PBEsol ΔSCF on r²SCAN+rVV10 geometries run on α-cristobalite SiO2(101) surface with 4.9 single silanol groups per nm², C atom (in C4H8O; bonded to H, O and C, and to O of the surface) of reacted butanal (turned into C4H9O2 (with OH from the slab, on Si)), adsorbate coverage of 0.61 per nm² (remark: not checked against measurements; other products may be lower) finished: core-level C 1s binding-energy shift (relative to C bonded to H, O and C in gaseous butanal) = -0.05 eV
r²SCAN ΔSCF on r²SCAN+rVV10 geometries run on hydroxylated m-HfO2(-111) with terminal and bridging OH coverages of 2.3 and 2.3 nm⁻², C atom (in C12H14Hf; bonded to 3 H and C; 2.4 Å above the adsorbate-free surface's top heavy atom) of the adsorbed product of the step O-H* + O-Hf(MeCp)2(OMe)* → (O)2Hf(MeCp)2* + MeOH (earlier: Hf(MeCp)2Me(OMe) binds at O-H and loses Me as CH4), adsorbate coverage of 0.76 per nm² (remark: not checked against measurements; the product may have lower forms) finished: core-level C 1s binding-energy shift (relative to C bonded to 3 H and C in gaseous Hf(MeCp)2Me(OMe)) = -0.29 eV, initial-state part of the C 1s shift (relative to C bonded to 3 H and C in gaseous Hf(MeCp)2Me(OMe)) = 0.56 eV, final-state (screening) part of the C 1s shift (relative to C bonded to 3 H and C in gaseous Hf(MeCp)2Me(OMe)) = -0.85 eV